Calculated properties

AM05 gives ordered Cd0.5Hg0.5Te [No. 156] a formation energy of -0.3 eV/atom.

PET-OMAD-S (machine-learned potential) gives ordered AlAs0.8Sb0.2 [No. 160] a Hill-averaged shear modulus GH of 33.00 GPa, a VRH-averaged elastic modulus E of 84.08 GPa, an elastic stiffness coefficient c11 of 110.0 GPa, an elastic stiffness coefficient c12 of 39.74 GPa, an elastic stiffness coefficient c13 of 33.55 GPa and an elastic stiffness coefficient c33 of 124.6 GPa.

DFT (PBEsol) predicts that a sheet of ordered AlSe0.5S0.5 has an IP of 6.0 eV.

PW91 predicts that the (010) surface plane of ordered In0.5Ga0.5N [No. 8] (film 6.7 angstroms in thickness) has an IP of 5.5 eV.

PET-OMAD-S (machine-learned potential) gives Mg6SiSnGe [Imm2] an atomic volume of 23 A^3/atom.

hybrid DFT (HSE06) gives a neutral gallium-on-aluminum antisite defect in InGa2AlAs4 [No. 6] (32-atom simulation cell) a computed energy separation between the highest filled and lowest empty states of 0.797 eV.

PBE0@PBE gives a neutral gallium-on-silver antisite defect (site 2 of 2) in Ag2InGaO4 [No. 10] (32-atom simulation cell) (remark: doubtful) a computed widest DOS gap near the Fermi level EF of 1.999 eV and a computed energy separation between the highest filled and lowest empty states of 1.999 eV.

DFT (PBE) gives LiRuIn2 [No. 225] a computed band gap of 0.0 eV.

HSE06@PBE gives the (010) surface plane of YIn2GaN4 [No. 8] (film 5.4 angstroms in thickness) a computed lowest direct band-gap energy E_dir of 1.507 eV.

PBE0@PBE predicts that a (0001) film of In2O3 (about 10 Å thick) has a computed band gap of 3.4 eV.

PET-OMAD-S (machine-learned potential) predicts that TiPtSi2 [No. 11] has a Hill-averaged shear modulus GH of 70.51 GPa and a VRH-averaged elastic modulus E of 182.9 GPa.

DFT (LDA) predicts that a sheet of Fe2AsI [No. 99] (4-layer-thick film) has a N(E) within ~0.2 eV of EF of 0.562 states/eV per atom, a near-EF spin polarization of 4.37 % and a highest spin moment of any atom of 2.591 μB.